Computed values

Formula; Space group; Case; Functional; Remark; Result
AlV3O9; C2/c, monoclinic; Si(V), Wyckoff position 4e at (0, 0.49, 0.25); r2SCAN with HSE06 band edges; further charges may be stable; "unpaired electron count at charge 0 1; unpaired electron count at charge -1 0.00"
CaNb2O4; Pbcm, orthorhombic; Cl(O), Wyck. 4d, x/a = 0.49, y/b = 0.64, z/c = 0.25; r2SCAN with HSE06 band edges; further charges may be stable; "unpaired electron count at charge +1 0.00; unpaired electron count at charge 0 1; unpaired electron count at charge -1 0.00"
Ba3Sc4O9; R-3m; Cl on O's site, site 18h at 0.16 0.84 0.78; r2SCAN with HSE06 band edges; further charges may be stable; "unpaired electron count at charge +1 0.00; unpaired electron count at charge 0 1"
AgVO3·H2O; Pnma; interstitial H; r2SCAN+rVV10 with HSE06 band edges; -; "unpaired electron count at charge +1 0.00; unpaired electron count at charge 0 1"
MgZnO2; R-3m, rhombohedral; V(O); r2SCAN with HSE06 band edges; further charges may be stable; "unpaired electron count at charge +2 0.00; unpaired electron count at charge +1 1; unpaired electron count at charge 0 0.00"
BaV2TeO8; P2_1/c, monoclinic; Te(Ba); r2SCAN with HSE06 band edges; From another starting structure this defect rearranged the whole cell, so a lower form exists, its energies are upper limits, and its levels may be wrong; "unpaired electron count at charge +4 0.00; unpaired electron count at charge +2 0.00; unpaired electron count at charge +1 1; unpaired electron count at charge 0 0.00"
Mg3Sb2; P-3m1; Sc on Mg's site, site 1a at 0 0 0; r2SCAN+rVV10 with HSE06 band edges; -; "unpaired electron count at charge +1 0.00; unpaired electron count at charge 0 1"
M-type LuTaO4; -; Lu(Ta); r2SCAN with HSE06 band edges; further charges may be stable; "unpaired electron count at charge 0 0.00; unpaired electron count at charge -1 1; unpaired electron count at charge -2 0.00"